{"formula": "wurtzite AlN(0001) capacitor with short-circuited V(111) electrodes", "case": "8 cation planes thick, bcc V strained to fit the film, abrupt single-domain model, at the interface that the polarization points toward", "xc": "r2SCAN+rVV10", "remark": "not checked against measurements; an electrode reconstructed", "areal density of contacts from the film's N to the electrode's V [per nm²]": 5.1, "shortest length of contacts from the film's N to the electrode's V [Å]": 2.33, "mean length of contacts from the film's N to the electrode's V [Å]": 2.33, "areal density of contacts from the film's Al to the electrode's V [per nm²]": 30.9, "shortest length of contacts from the film's Al to the electrode's V [Å]": 2.48, "mean length of contacts from the film's Al to the electrode's V [Å]": 2.74}